Compound, Symmetry, Case, Functional, Remark, Length of the shortest C–N bond at the defect center [Å]
h-boron nitride, P6₃/mmc, "carbon at the boron position adjacent to aluminum at the boron position, charge state -1, C1 symmetry, experimental lattice parameters", RPBE, the defect's name may not fit its relaxed structure, 1.319